Relaxed structures from a DFT study of these cases:
- interstitial C in Ti5Si3 (P63/mcm)
- a neutral Si vacancy in Ti5Si3 (P63/mcm)
- C trapped at a vacancy of Si in Ti5Si3 (P63/mcm)
- a neutral Ti vacancy in Ti5Si3 (P63/mcm); the lowest of the inequivalent Ti sites
- C trapped at a vacancy of Ti in Ti5Si3 (P63/mcm); the lowest of the inequivalent Ti sites, C next to 5 Ti
- C migration by the interstitial mechanism in Ti5Si3 (P63/mcm)

They can include metastable forms, forms that only their symmetry keeps from distorting, and reference structures, such as a clean host or a free molecule. Many lattices were held, and may come from another functional. Learned potentials proposed many of the starting structures, and made any amorphous part.

A supercell (1 C, 54 Si and 90 Ti atoms), relaxed in r2SCAN:
145
Lattice="11.1739 -6.4512 0 0 -12.9025 0 0 0 -15.3383" pbc="T T T"
Ti 10.246 -17.746 -14.054
Si 8.911 -15.435 -14.083
Ti 6.526 -14.501 -14.063
Ti 1.857 -12.903 -14.054
Si 4.526 -12.902 -14.083
Ti 9.298 -12.903 -14.063
Ti 6.525 -11.303 -14.064
Si 1.467 -10.361 -14.06
Si 8.91 -10.371 -14.083
Ti 10.245 -8.06 -14.055
Ti 2.832 -8 -14.097
Ti 5.514 -6.452 -14.098
Si 8.24 -6.451 -14.061
Ti 2.831 -4.904 -14.097
Si 1.468 -2.542 -14.062
Si 5.208 -9.02 -14.032
Si 0.76 -6.451 -14.031
Si 5.207 -3.883 -14.03
Ti 7.466 -17.201 -12.776
Ti 11.163 -15.066 -12.776
Ti 3.718 -15.037 -12.776
Ti 3.719 -10.767 -12.776
Ti 11.163 -10.739 -12.777
Ti 7.466 -8.604 -12.776
Si 9.716 -16.83 -11.49
Si 5.988 -15.433 -11.517
Ti 8.38 -14.516 -11.509
Si 2.913 -12.903 -11.491
Ti 5.585 -12.903 -11.51
Si 10.371 -12.903 -11.516
Ti 0.93 -11.29 -11.501
Ti 8.381 -11.288 -11.51
Si 5.988 -10.371 -11.515
Si 2.267 -8.977 -11.518
Si 9.718 -8.974 -11.49
Ti 4.655 -8.063 -11.494
Ti 1.861 -6.451 -11.493
Si 6.641 -6.452 -11.517
Ti 9.313 -6.451 -11.501
Ti 4.656 -4.838 -11.492
Si 2.266 -3.925 -11.518
Ti 0.93 -1.611 -11.502
Ti 3.724 -10.749 -10.225
Ti 0.003 -8.6 -10.225
Ti 7.447 -8.6 -10.225
Ti 0.003 -4.303 -10.225
Ti 7.446 -4.302 -10.225
Ti 3.725 -2.154 -10.225
Si 8.909 -15.431 -8.952
Si 4.531 -12.902 -8.952
Si 8.908 -10.375 -8.952
Ti 10.243 -17.742 -8.941
Ti 6.518 -14.516 -8.949
Ti 1.863 -12.903 -8.941
Ti 9.312 -12.903 -8.949
Ti 6.519 -11.291 -8.948
Si 1.459 -10.375 -8.947
Si 5.184 -8.979 -8.946
Ti 2.792 -8.067 -8.947
Ti 10.243 -8.065 -8.941
Si 0.808 -6.451 -8.945
Ti 5.59 -6.452 -8.945
Si 8.256 -6.451 -8.947
Ti 2.793 -4.838 -8.946
Si 5.183 -3.926 -8.945
Si 1.46 -2.529 -8.947
Ti 3.725 -10.753 -7.67
Ti 0 -8.602 -7.67
Ti 7.45 -8.602 -7.67
Ti 0 -4.301 -7.67
Ti 7.449 -4.301 -7.67
Ti 3.725 -2.15 -7.67
Si 9.714 -16.826 -6.387
Si 5.99 -15.43 -6.393
Ti 8.38 -14.515 -6.398
Si 2.918 -12.903 -6.387
Ti 5.586 -12.902 -6.398
Si 10.367 -12.903 -6.393
Ti 0.932 -11.289 -6.39
Ti 8.381 -11.289 -6.398
Si 5.989 -10.374 -6.392
Si 2.267 -8.978 -6.394
Si 9.715 -8.979 -6.387
Ti 4.656 -8.065 -6.393
Ti 1.86 -6.452 -6.393
Si 6.641 -6.452 -6.393
Ti 9.311 -6.451 -6.391
Ti 4.657 -4.836 -6.393
Si 2.266 -3.924 -6.393
Ti 0.931 -1.613 -6.391
Ti 3.724 -10.749 -5.114
Ti 0.003 -8.601 -5.114
Ti 7.447 -8.6 -5.114
Ti 0.003 -4.303 -5.114
Ti 7.446 -4.303 -5.114
Ti 3.725 -2.154 -5.114
Ti 10.243 -17.741 -3.83
Si 8.907 -15.427 -3.849
Ti 6.519 -14.515 -3.839
Ti 1.864 -12.903 -3.83
Si 4.536 -12.902 -3.849
Ti 9.311 -12.903 -3.839
Ti 6.52 -11.292 -3.838
Si 1.461 -10.373 -3.824
Si 8.906 -10.38 -3.848
Si 5.184 -8.978 -3.822
Ti 2.794 -8.065 -3.846
Ti 10.242 -8.066 -3.83
Si 0.809 -6.451 -3.822
Ti 5.587 -6.451 -3.845
Si 8.253 -6.451 -3.824
Ti 2.794 -4.84 -3.844
Si 5.182 -3.926 -3.821
Si 1.462 -2.531 -3.825
Ti 7.459 -17.191 -2.563
Ti 11.158 -15.056 -2.563
Ti 3.73 -15.037 -2.563
Ti 3.73 -10.768 -2.563
Ti 11.159 -10.75 -2.563
Ti 7.46 -8.615 -2.563
Si 9.712 -16.822 -1.256
Si 5.983 -15.444 -1.281
Ti 8.378 -14.511 -1.285
Si 2.923 -12.903 -1.256
Ti 5.591 -12.902 -1.285
Si 10.383 -12.903 -1.28
Ti 0.924 -11.302 -1.276
Ti 8.378 -11.293 -1.285
Si 5.982 -10.361 -1.279
Si 2.243 -9.019 -1.307
Si 9.713 -8.983 -1.257
Si 6.691 -6.451 -1.309
Ti 9.327 -6.451 -1.277
Si 2.241 -3.882 -1.306
Ti 0.924 -1.601 -1.276
Ti 4.62 -8 -1.241
Ti 1.936 -6.45 -1.243
Ti 4.619 -4.902 -1.241
Ti 3.725 -10.731 0
Ti 0.018 -8.591 0
Ti 7.432 -8.592 -0.001
C 3.726 -6.451 0
Ti 0.017 -4.312 0
Ti 7.429 -4.311 -0.001
Ti 3.726 -2.171 0

A supercell (1 C, 53 Si and 90 Ti atoms), relaxed in r2SCAN:
144
Lattice="11.1739 -6.4512 0 0 -12.9025 0 0 0 -15.3383" pbc="T T T"
Ti 10.244 -17.743 -14.055
Si 8.908 -15.43 -14.083
Ti 6.519 -14.507 -14.066
Ti 1.847 -12.89 -14.053
Si 4.521 -12.911 -14.096
Ti 9.303 -12.9 -14.065
Ti 6.526 -11.304 -14.068
Si 1.462 -10.356 -14.06
Si 8.92 -10.371 -14.096
Si 5.203 -9.012 -14.054
Ti 2.826 -8.001 -14.107
Ti 10.239 -8.045 -14.053
Si 0.767 -6.442 -14.056
Ti 5.515 -6.448 -14.106
Si 8.237 -6.445 -14.06
Si 5.195 -3.885 -14.056
Ti 2.834 -4.909 -14.029
Si 1.46 -2.529 -14.044
Ti 7.457 -17.196 -12.78
Ti 11.163 -15.056 -12.78
Ti 3.722 -15.039 -12.784
Ti 3.721 -10.766 -12.784
Ti 11.163 -10.744 -12.784
Ti 7.463 -8.606 -12.784
Si 9.714 -16.826 -11.495
Si 5.988 -15.43 -11.511
Ti 8.378 -14.512 -11.509
Si 2.912 -12.901 -11.494
Ti 5.582 -12.902 -11.518
Si 10.368 -12.901 -11.511
Ti 0.929 -11.289 -11.503
Ti 8.382 -11.286 -11.518
Si 5.987 -10.371 -11.518
Si 2.265 -8.976 -11.524
Si 9.717 -8.973 -11.495
Ti 4.653 -8.06 -11.5
Ti 1.858 -6.451 -11.501
Si 6.639 -6.45 -11.523
Ti 9.311 -6.449 -11.503
Ti 4.657 -4.835 -11.501
Si 2.265 -3.923 -11.503
Ti 0.93 -1.612 -11.505
Ti 3.725 -15.052 -10.227
Ti 11.172 -10.753 -10.227
Ti 3.724 -10.748 -10.228
Ti 0.002 -8.6 -10.226
Ti 7.445 -8.599 -10.228
Ti 7.446 -4.302 -10.226
Si 8.908 -15.43 -8.953
Si 4.531 -12.9 -8.952
Si 8.906 -10.375 -8.952
Ti 10.242 -17.74 -8.943
Ti 6.517 -14.515 -8.948
Ti 1.863 -12.902 -8.943
Ti 9.311 -12.902 -8.948
Ti 6.517 -11.289 -8.947
Si 1.46 -10.375 -8.946
Si 5.182 -8.977 -8.947
Ti 2.791 -8.065 -8.948
Ti 10.241 -8.065 -8.943
Ti 5.589 -6.45 -8.948
Si 8.254 -6.452 -8.946
Si 0.805 -6.45 -8.947
Ti 2.794 -4.839 -8.948
Si 5.182 -3.923 -8.947
Si 1.459 -2.528 -8.947
Ti 11.173 -15.053 -7.67
Ti 3.728 -15.05 -7.669
Ti 3.727 -10.755 -7.667
Ti 11.169 -10.754 -7.669
Ti 7.45 -8.605 -7.667
Ti 7.449 -4.3 -7.67
Si 9.713 -16.823 -6.385
Si 5.991 -15.429 -6.395
Ti 8.378 -14.511 -6.398
Si 2.916 -12.906 -6.388
Ti 5.582 -12.905 -6.385
Si 10.366 -12.903 -6.395
Ti 0.93 -11.29 -6.388
Ti 8.384 -11.287 -6.385
Si 5.991 -10.377 -6.38
Si 2.267 -8.981 -6.391
Si 9.719 -8.979 -6.388
Ti 4.656 -8.066 -6.388
Ti 1.858 -6.453 -6.389
Si 6.644 -6.454 -6.391
Ti 9.311 -6.451 -6.388
Ti 4.659 -4.836 -6.389
Si 2.264 -3.923 -6.415
Ti 0.934 -1.618 -6.392
Ti 3.724 -10.761 -5.108
Ti 0.003 -8.593 -5.113
Ti 7.456 -8.606 -5.108
Ti 0.004 -4.313 -5.103
Ti 7.44 -4.299 -5.113
Ti 3.733 -2.16 -5.103
Si 8.904 -15.422 -3.851
Ti 2.798 -4.847 -3.917
Si 1.451 -2.513 -3.857
Ti 10.242 -17.74 -3.831
Ti 6.509 -14.531 -3.836
Ti 1.854 -12.892 -3.836
Si 4.526 -12.923 -3.81
Ti 9.329 -12.903 -3.836
Ti 6.529 -11.309 -3.826
Si 1.457 -10.368 -3.823
Si 8.928 -10.381 -3.81
Si 5.19 -8.99 -3.819
Ti 2.802 -8.07 -3.848
Ti 10.237 -8.052 -3.836
Ti 5.587 -6.462 -3.848
Si 0.83 -6.449 -3.798
Si 8.249 -6.446 -3.823
Si 5.17 -3.944 -3.797
Ti 7.457 -17.185 -2.562
Ti 11.153 -15.051 -2.562
Ti 3.724 -10.77 -2.56
Ti 7.464 -8.611 -2.56
Ti 0.081 -4.274 -2.55
Ti 3.66 -2.207 -2.55
Si 9.711 -16.821 -1.257
Si 5.952 -15.451 -1.278
Ti 8.37 -14.498 -1.29
Si 2.925 -12.922 -1.269
Ti 5.588 -12.904 -1.277
Si 10.405 -12.88 -1.278
Ti 0.924 -11.312 -1.276
Ti 8.38 -11.291 -1.277
Si 5.978 -10.355 -1.274
Si 2.237 -9.016 -1.311
Si 9.728 -8.995 -1.27
Ti 4.611 -7.987 -1.254
Ti 9.333 -6.457 -1.276
Si 6.689 -6.446 -1.311
Ti 0.916 -1.587 -1.277
Ti 1.941 -6.462 -1.242
Ti 4.625 -4.912 -1.242
Ti 3.713 -10.741 -0.005
Ti 0.012 -8.589 -0.001
Ti 7.445 -8.587 -0.005
C 3.686 -6.386 -0.02
Ti 0.067 -4.282 -0.001
Ti 7.431 -4.306 -0.001
Ti 3.674 -2.2 -0.001

A supercell (1 C, 54 Si and 89 Ti atoms), relaxed in r2SCAN:
144
Lattice="11.1739 -6.4512 0 0 -12.9025 0 0 0 -15.3383" pbc="T T T"
Ti 0.004 -8.588 -15.336
Ti 0.057 -4.259 -15.322
Ti 7.436 -4.297 -15.336
Ti 3.661 -2.178 -15.322
Si 8.909 -15.43 -14.08
Ti 6.516 -14.514 -14.059
Si 4.523 -12.911 -14.068
Ti 9.312 -12.9 -14.059
Ti 6.523 -11.298 -14.072
Si 1.453 -10.374 -14.073
Si 8.92 -10.372 -14.067
Si 5.189 -8.987 -14.068
Ti 2.797 -8.07 -14.063
Ti 5.591 -6.457 -14.063
Si 0.814 -6.449 -14.066
Si 8.259 -6.445 -14.073
Ti 2.796 -4.841 -14.08
Si 5.178 -3.929 -14.066
Ti 10.24 -17.735 -14.047
Ti 1.836 -12.903 -14.011
Ti 10.257 -8.041 -14.011
Si 1.467 -2.54 -13.924
Ti 3.754 -15.047 -12.768
Ti 3.72 -10.758 -12.787
Ti 11.155 -10.775 -12.768
Ti 0 -8.597 -12.784
Ti 7.457 -8.6 -12.787
Ti 7.445 -4.298 -12.784
Si 9.715 -16.826 -11.505
Si 5.997 -15.43 -11.493
Ti 8.381 -14.516 -11.512
Si 2.919 -12.902 -11.495
Ti 5.593 -12.903 -11.503
Si 10.365 -12.908 -11.493
Ti 0.932 -11.286 -11.498
Ti 8.379 -11.294 -11.503
Si 5.99 -10.374 -11.512
Si 2.267 -8.979 -11.509
Si 9.714 -8.979 -11.495
Ti 4.657 -8.066 -11.509
Si 6.643 -6.452 -11.509
Ti 1.865 -6.447 -11.496
Ti 9.309 -6.45 -11.499
Ti 4.651 -4.838 -11.496
Si 2.256 -3.907 -11.534
Ti 0.928 -1.607 -11.445
Ti 3.728 -10.75 -10.227
Ti 0.003 -8.603 -10.227
Ti 7.447 -8.603 -10.227
Ti 0.004 -4.3 -10.219
Ti 7.449 -4.304 -10.227
Ti 3.723 -2.153 -10.219
Si 8.911 -15.433 -8.953
Ti 6.521 -14.514 -8.952
Ti 9.31 -12.904 -8.952
Ti 10.244 -17.742 -8.948
Ti 1.867 -12.9 -8.945
Si 4.533 -12.9 -8.948
Ti 6.517 -11.287 -8.949
Si 1.462 -10.375 -8.949
Si 8.906 -10.375 -8.948
Si 5.184 -8.978 -8.942
Ti 2.795 -8.062 -8.946
Ti 10.239 -8.067 -8.945
Ti 5.586 -6.451 -8.946
Si 8.255 -6.453 -8.949
Si 0.806 -6.45 -8.944
Ti 2.795 -4.84 -8.945
Si 5.183 -3.923 -8.944
Si 1.458 -2.524 -8.945
Ti 3.723 -10.755 -7.666
Ti 0.001 -8.604 -7.674
Ti 7.453 -8.601 -7.666
Ti 0 -4.293 -7.672
Ti 7.452 -4.303 -7.674
Ti 3.719 -2.146 -7.672
Ti 0.927 -1.604 -6.453
Si 9.71 -16.817 -6.389
Si 5.996 -15.424 -6.42
Ti 8.375 -14.505 -6.4
Si 2.912 -12.9 -6.366
Ti 5.589 -12.901 -6.395
Si 10.36 -12.904 -6.42
Ti 0.925 -11.284 -6.408
Ti 8.379 -11.29 -6.395
Si 5.991 -10.376 -6.394
Si 2.264 -8.98 -6.381
Si 9.716 -8.971 -6.366
Ti 4.657 -8.065 -6.384
Si 6.645 -6.45 -6.381
Ti 1.863 -6.447 -6.395
Ti 9.31 -6.443 -6.408
Ti 4.652 -4.837 -6.395
Si 2.255 -3.906 -6.356
Ti 7.431 -17.185 -5.122
Ti 3.768 -15.056 -5.127
Ti 11.168 -15.028 -5.121
Ti 3.734 -10.75 -5.11
Ti 11.155 -10.79 -5.127
Ti 7.443 -8.608 -5.11
Si 1.483 -2.568 -3.981
Si 1.479 -10.326 -3.853
Si 8.203 -6.444 -3.853
Ti 10.243 -17.741 -3.845
Si 8.903 -15.42 -3.841
Ti 6.51 -14.508 -3.847
Ti 1.729 -12.91 -3.766
Si 4.507 -12.907 -3.839
Ti 9.309 -12.892 -3.847
Ti 6.527 -11.305 -3.832
Si 8.925 -10.356 -3.839
Si 5.193 -8.994 -3.802
Ti 2.806 -8.053 -3.835
Ti 10.316 -7.952 -3.766
Si 0.809 -6.452 -3.809
Ti 5.571 -6.456 -3.835
Ti 2.799 -4.848 -3.813
Si 5.183 -3.926 -3.809
C 11.125 -19.27 -2.628
Ti 7.464 -17.197 -2.561
Ti 11.161 -15.062 -2.561
Ti 0.048 -4.261 -2.573
Ti 3.666 -2.172 -2.573
Ti 3.703 -10.791 -2.549
Ti 7.494 -8.601 -2.549
Si 5.96 -15.433 -1.288
Ti 8.356 -14.472 -1.282
Si 2.904 -12.956 -1.258
Ti 5.58 -12.9 -1.277
Si 10.386 -12.877 -1.288
Ti 0.857 -11.381 -1.325
Ti 8.382 -11.282 -1.277
Si 5.987 -10.369 -1.29
Si 2.251 -9.021 -1.286
Si 9.768 -8.993 -1.258
Ti 4.654 -8.061 -1.271
Ti 1.877 -6.487 -1.274
Si 6.687 -6.46 -1.285
Ti 9.429 -6.432 -1.325
Ti 4.68 -4.869 -1.274
Si 2.312 -4.004 -1.285
Si 9.676 -16.759 -1.249
Ti 3.72 -10.773 -0.001
Ti 7.47 -8.607 -0.001
